Computed values

Hf3Pd3Cu2AuIn3 (Imm2); LDA; theoretical band gap: 0.0 eV